- francium potassium arsenide (FrK<sub>2</sub>As) (Fm-3m), (110) slab, thickness t = 8.8 Å: DFT-HSE06 theoretical minimum direct band gap 0.290 eV